Q: What does r2SCAN give for ClCuINa [P3m1, trigonal]?
A: The unit-cell parameter a is 4.367 Å and the lattice parameter c is 6.958 Å.

Q: What does rVV10 give for Se₅Te₃Ti₂Zr₂ [P1, triclinic]?
A: The unit-cell parameter a is 6.558 Å, the b-axis lattice constant is 7.438 Å and the lattice parameter c is 7.440 Å.

Task: estimate the HSE06 result for Re substituting for Al (4-fold site) in brownmillerite-type C2A (1 in every 8 substituted).
Answer: unit-cell parameter a 14.76 Å, b-axis lattice constant 5.303 Å, lattice parameter c 5.293 Å, mean distance between the dopant and its 4 nearest neighbours 1.935 Å and ΔV/V (per-atom volumes) 1.988 %

Q: What does r2SCAN give for ordered Sn₀.₂₅Si₀.₇₅ [C2/m, monoclinic]?
A: The unit-cell parameter a is 15.11 Å, the b-axis lattice constant is 3.974 Å, the lattice parameter c is 6.999 Å and the conventional-cell β is 117.5 °.

Task: estimate the r2SCAN result for Ti substituting for Sc (next to 8 Ag) in Ag₄RhSc₅ [P4/mmm, tetragonal] (1 in every 20 substituted).
Answer: unit-cell parameter a 3.327 Å, lattice parameter c 17.25 Å, mean distance between the dopant and its 8 nearest neighbours 2.929 Å and ΔV/V (per-atom volumes) -0.602 %

Q: What does r2SCAN give for In₃Sc₃Se₈Ti [R3̄m, rhombohedral]?
A: The unit-cell parameter a is 7.692 Å and the lattice parameter c is 22.77 Å.

Q: What does r2SCAN give for Hf₂NiSi₃ [Fmmm, orthorhombic]?
A: The unit-cell parameter a is 7.235 Å, the b-axis lattice constant is 7.661 Å, the lattice parameter c is 13.27 Å, the mass per unit volume is 9.031 g/cc, the average nearest-neighbor distance is 2.372 Å and the average distance from Ni to its 3 nearest neighbors is 2.133 Å.

Task: estimate the HSE06 result for Cd substituting for Ge in monoclinic indium digermanate (1 in every 6 substituted).
Answer: unit-cell parameter a 6.483 Å, b-axis lattice constant 9.170 Å, lattice parameter c 5.050 Å, mean distance between the dopant and its 4 nearest neighbours 2.114 Å and ΔV/V (per-atom volumes) 2.803 %